At the HSE06 ΔSCF level, a Zr atom (bonded to 6 O at 2.09 to 2.44 Å and 1 Cl at 2.45 Å; bonded to the added Cl; 1.8 Å into the orthorhombic Hf0.5Zr0.5O2 from the interface) at an O vacancy with added Cl (charge -1; 0.6 Å into the orthorhombic Hf0.5Zr0.5O2 from the interface) in a stack of layer of (100)-oriented o-Hf₀.₅Zr₀.₅O₂ with an amorphous SiO₂ underlayer (remark: atoms' shifts narrowly missed their lab check; one small model of the interface; the alloy is an ordered stand-in) shows a ΔEB(Zr 3d) relative to the same atom in the defect-free system of -2.36 eV. At the PBEsol ΔSCF on r²SCAN geometries level, the Zr–N complex (ZrLa–NO) in hexagonal lanthanum sesquioxide in P3̄m1 (charge 0, on the O site with 4 La at 2.37 to 2.45 Å, atom: Zr with 1 N at 1.97 Å and 3 O at 2.05 Å, part of the defect) (remark: such values missed their lab check, which had only other elements) shows a Zr 3d XPS chemical shift vs. Zr on the La site (q = +1) of -0.83 eV.